First-principles data

With r²SCAN, we obtain for selenospinel CuRh2Se4 (-2.25% isotropic strain within the (100) plane) a N(E) within ~0.4 eV of EF of 0.431 states/eV per atom, a strain energy per atom of 7.628 meV atom⁻¹ and an average of the two in-plane principal stresses (tension taken as positive) of -2.891 GPa.
With r²SCAN, we obtain for Sr2Ca2Ga3GeN4 (space group Pm, #6) a N(E) within ~0.4 eV of EF of 0.166 states/eV per atom.
Calculations on WHf3S4Se4 (space group R3m, #160) with GGA-PBEsol yield a N(E) within ~0.4 eV of EF of 0.364 states/eV per atom.
Calculations on C16H8Br8GaS4Se8 (space group C2/c, #15) with r2SCAN+D3(BJ)-ATM yield a N(E) within ~0.4 eV of EF of 0.070 states/eV per atom.
With MS-PBEl, we obtain for 1T-VTe2 (space group P-3m1) (spins alternating (0001) planes) a N(E) within ~0.4 eV of EF of 0.590 states/eV per atom and a max. atomic spin moment ms of 1.530 μB.
With HLE17, we obtain for C2Cl4N3Bi (space group Cmcm, #63) a N(E) within ~0.4 eV of EF of 0.535 states/eV per atom.
With LDA, we obtain for HgInGa4Se8 (space group P-42m, #111) (-1% isotropic strain within the (001) plane) (remark: doubtful: the average over energy may be far from the value at the Fermi level itself, and can even change the other way) a N(E) within ~0.4 eV of EF of 0.245 states/eV per atom.
With r²SCAN, we obtain for triclinic copper tungstate (uniaxially strained by +3% along [001], zero transverse strain) a N(E) within ~0.4 eV of EF of 0.350 states/eV per atom, a strain energy per atom of 4.211 meV atom⁻¹ and an axial stress under uniaxial loading (tensile positive) of 4.316 GPa.
With TASK, we obtain for vanadium dioxide (space group Pbcn, #60) a N(E) within ~0.4 eV of EF of 0.383 states/eV per atom, a spin polarisation near the Fermi level of 100 % and a max. atomic spin moment ms of 1.280 μB.
With HSE06, we obtain for Sn2Si4C5Ge (space group Pmm2) a N(E) within ~0.4 eV of EF of 0.041 states/eV per atom.
With HISS, we obtain for Co3Pt4Cu5 (space group P3m1, #156) (uniaxial strain ε = -0.75% along [11-20]) a N(E) within ~0.4 eV of EF of 0.310 states/eV per atom, a spin polarisation near the Fermi level of 1.73 % and a max. atomic spin moment ms of 1.955 μB.
With r2SCAN+rVV10, we obtain for C14 TiCr2 (space group P63/mmc, #194) (-3% biaxial strain parallel to (0001), zero out-of-plane strain) a N(E) within ~0.4 eV of EF of 0.662 states/eV per atom, a strain energy per atom of 39.41 meV atom⁻¹ and an average of the two in-plane principal stresses (tension taken as positive) of -17.08 GPa.
Calculations on Hf2Zr2TiSe10 (space group R3m) with BEEF-vdW yield a N(E) within ~0.4 eV of EF of 0.487 states/eV per atom.
Calculations on W2Re2S5Te3 (space group P3m1, #156) (-1% isotropic strain within the (0001) plane) with r2SCAN+D3(BJ) yield a N(E) within ~0.4 eV of EF of 0.330 states/eV per atom, a strain energy per atom of 2.727 meV atom⁻¹ and an average of the two in-plane principal stresses (tension taken as positive) of -2.259 GPa.
With GGA-PBEsol, we obtain for FeTl5Cd (space group Ama2, #40) a N(E) within ~0.4 eV of EF of 0.720 states/eV per atom, a spin polarisation near the Fermi level of -42.46 % and a max. atomic spin moment ms of 2.706 μB.
With r²SCAN, we obtain for Ti3Ru2Ir (space group I4/mmm, #139) (-1.2% isotropic strain within the (001) plane) a N(E) within ~0.4 eV of EF of 0.785 states/eV per atom, a strain energy per atom of 5.493 meV atom⁻¹ and an average of the two in-plane principal stresses (tension taken as positive) of -4.594 GPa.